crystal  symmetry  method  remark  squared Drude plasma frequency (ħω_p)² along a [eV²]  squared Drude plasma frequency (ħω_p)² along b [eV²]  squared Drude plasma frequency (ħω_p)² along c [eV²]
Lu2Ni2Al  No. 71  RPBE  not checked against measurements  28.9  7.79  15.8